DFT results

With DD-PBE0 on HSE06 geometries, we obtain for the complex formed by substitutional Mo on the In site and substitutional N on the O site (MoIn–NO) in bixbyite indium oxide in Ia-3 (charge +1, spin 1/2, on the In site with 6 O at a mean 2.19 Å, about C1 symmetry, nucleus: In with 6 O at 2.17 to 2.25 Å, 3.44 Å from the atom with the most spin) a CQ(¹¹⁵In) of 175 MHz and a N↑ − N↓ in the atom's Voronoi cell of 0.002 electrons.